1. magnesium cadmium mercury telluride MgCdHg2Te4 (R3m, No. 160): r2SCAN+SOC (remark: doubtful: it includes the strain energy of another functional's geometry) enthalpy of formation -0.5 eV/atom
2. CdHg2SeO6 (P-1, No. 2), substitutional nitrogen impurity at the oxygen site (site 1 of 6), 1/24 substitution: r2SCAN+D3(BJ)-ATM M_tot per cell 1 μ_B, maximum spin magnetic moment on a single atom 0.626 μ_B
3. lanthanum chromium aluminum sulfide La3CrAlS7 (P6_3, No. 173), neutral oxygen at an interstitial site, 24-atom simulation cell: GGA-PBEsol (remark: doubtful: the moment doesn't fit the electron count, so bands are partly filled on this k-mesh) M_tot per cell 7.5 μ_B, maximum spin magnetic moment on a single atom 3.130 μ_B
4. intermetallic Ru2Pt2NiAl5 (P4/mmm, No. 123), (110) facet, slab thickness = 4.3 Å: r²SCAN calculated VBM–CBM gap 0.0 eV
5. CsPSSe2 (Immm): GGA-PBEsol (remark: doubtful) average electron effective mass 0.73 m_e
6. copper zinc aluminum telluride Cu2ZnAlTe4 (I-42m, No. 121), neutral copper vacancy, supercell size: 32 atoms, reference: pure elements: MACE-MPA-0 (machine-learned potential) energy of formation 1.0 eV
7. Ti6Ir7Al16 (Fm-3m), Hg substituting for Al (13-fold site), 1 in 16: HSE06 energy of substitution 2.4 eV
8. Ge9S9AsSe8, two-dimensional (2D) nanosheet, large pair separation: HSE06 N(E) within ~0.4 eV of EF 0.003 states/eV per atom